GGA-PBEsol gives the band of the C-C stretch of CH bonded to two C and Hf (2 modes per cell) at the reacting site after the step O-H* + HfCp(NMe2)3 → O-Hf(C5H5)(NMe2)2* + HNMe2 on SiO₂(101) (α-cristobalite, 4.9 single silanols/nm²) (cell area 1.6 nm²) (remark: not checked against measurements; the product may have lower forms; rough, from few k-points) a sum of the two in-plane components of the infrared intensity per cell of 1.9 km/mol.